Computed values

GGA-PBEsol predicts that NaO₂Sc in C2/m, monoclinic (at the lattice parameters of NaVO₂) has a mean distance to the nearest neighbour of 2.105 Å and a mean distance from the Sc site to its 6 nearest neighbours of 2.049 Å.

PBEsol0 gives Al2GeSiO7 in Cm a calculated band gap of 5.99 eV.

PBEsol+D3 gives K2Mg2SbBi in P4mm an energy of formation of -0.57 eV/atom.

DFT-LDA gives KO₂Sc in R-3m, rhombohedral (ε_[1-100] = +1.5%, uniaxial) an energy relative to the unstrained cell of 1.980 meV/atom and a uniaxial stress, positive in tension of 3.262 GPa.

GGA-PBE predicts that Ni₄Pd₃ in R-3m, rhombohedral (AFM, alternating (11-20) planes) has a volume of 13.0 Å³/atom.

GGA-PBEsol gives AuNiO2 in P63/mmc (+3% uniaxial strain along [1-100], other dimensions held) a net moment of 0.21 μB/atom.

HSE06@PBE gives MoSe₂Te₂W in P-6m2, hexagonal ((0001) plane strained biaxially by -0.5%) a calculated smallest direct gap of 1.041 eV.

EAM (force field) gives FePtNi2 in Pmm2 (+1.5% uniaxial strain along [100]) an energy relative to the unstrained cell of 0.659 meV/atom and a uniaxial stress, positive in tension of 1.251 GPa.

HSE06@PBE predicts that CaMgOS in R3m, rhombohedral has a calculated smallest direct gap of 3.296 eV.

PET-MAD-S 1.6 (machine-learned potential) predicts that Br₂GeIRb in P4/mmm, tetragonal has a volume of 35.8 Å³/atom.

GGA-PBEsol gives CoRuSi2 in P4mm (at 3 GPa) a density of states within about 0.2 eV of the Fermi level of 0.603 states/eV per atom and a mean Fermi velocity of 2.751 10⁵ m/s.

GGA-PBEsol gives La2FeAlO6 in Fm-3m a density of states within about 0.2 eV of the Fermi level of 0.448 states/eV per atom, a spin polarisation near the Fermi level of -99.99 % and a largest spin moment on one atom of 0.875 μB.